Calculated properties

Ca-La-Zn compound CaLa4Zn5 in #123 by r2SCAN → spectral extent of optical hyperbolicity 0.00 eV, average imaginary part of the interband relative permittivity (800–2500 nm) 38